Calculated properties

compound	space group	functional	specific surface energy [J/m2]
ZnPt₃Hf₂(110)	P4mm, no. 99	r2SCAN	1.51